Computed values

AlBiSr2S5 [Pnma, No. 62] by HSE06 -> calculated lowest direct bandgap 3.49 eV, calculated fundamental gap including spin–orbit effects 2.77 eV
ZnCs2Si4 [Fddd, No. 70] by HSE06 -> calculated lowest direct bandgap 1.96 eV, calculated fundamental gap including spin–orbit effects 1.80 eV